## HgBeO2 in I-42d
HSE06 results
calculated Eg: 1.34 eV